First-principles data

formula & symmetry & theory & avg. Bader vol. (Pt) [Å3] & avg. Bader vol. (In) [Å3] & avg. Bader vol. (Sn) [Å3] \\
\hline
PtInSn intermetallic & F-43m & r2SCAN & 25.2 & 19.3 & 21.9 \\